Calculated properties

monoclinic Cl8Mn2SbTl (C2/m)
functional: r²SCAN+U+rVV10
electron mass (along b): 0.58 m_e
electron mass (at 10° from c): 0.91 m_e
electron mass (at 10° from the normal to the bc plane): 3.5 m_e

tetragonal AuNiZn2 (P4/mmm)
functional: r2SCAN meta-GGA
nearest neighbours (Ni–Zn): 2.49 Å
nearest neighbours (Au–Zn): 2.73 Å